First-principles data

Q: What does rev-vdW-DF2//r²SCAN+rVV10 give for the reaction Al(CH3)2* + H* → AlCH3* + CH4(g) (elimination from an adsorbed fragment; the group's CH3 leaves with the other site's H) at two bonded surface atoms (Ga-H and N-Al(CH3)2) on otherwise clean GaN(10-10) surface (periodic surface cell, 1.32 nm²) (remark: not checked against measurements; the initial surface has a lower form; the surface rearranged as it relaxed)?
A: The reaction energy ΔE_r to the isolated products is 0.74 eV and the energy of reaction to the adsorbed products (desorption not included) is 0.53 eV.